Formula & Symmetry & Case & Method & Remark & Result \\
\hline
B$_4$Fe$_5$Ni$_3$ & Pm, no. 6 & - & DFT-r2SCAN & - & magnetization M 1.07 μ_B/atom \\
Hg$_2$O$_4$Si & Fddd, no. 70 & 2D slab, 1-layer slab & PBE+D3(BJ) & doubtful & cleavage energy 0.69 J m-2 \\
ordered Sn$_{0.375}$Si$_{0.625}$ & R3m, no. 160 & As-for-Si substitution (site 4 of 5), (0001)-oriented, in-plane biaxial strain of +1.6%, 1 of 20 sites doped & DFT (LDA) & - & unit cell dimension a 4.182 Å; lattice constant c 39.90 Å; avg. dopant–NN distance (4 neighbors) 2.545 Å; atomic volume change ΔΩ/Ω$_0$ -0.244 % \\
LaP$_2$Ru$_2$ & I4/mmm, no. 139 & Te-for-P substitution, substituted fraction x = 1/10 & DFT-PBEsol & - & substitution energy E$_{sub}$ 1.75 eV \\
(0 1 0)-oriented HfN$_3$TiZr surface & Imm2, no. 44 & 8.9 Å thick & r2SCAN+SOC & doubtful: it includes the strain energy of another functional's geometry & surface energy γ 1.59 J m-2 \\
CuO & P42/mmc & (101) surface, 10.2 Å film & rev-vdW-DF2 & - & electronic density of states near the Fermi level (within about 0.2 eV) 0.587 states/eV per atom \\
DyTaO4 & P2/c & - & DFT-HSE06 & not the ground state & magnetization M 0.83 μ_B/atom \\
wurtzite GaN & P63mc & neutral N vacancy, under +2% of biaxial strain in the (0001) plane, 36-atom cell & DFT-PBEsol & doubtful & total spin magnetic moment of the cell 0.481 μB; maximum atom-resolved spin moment 0.017 μB \\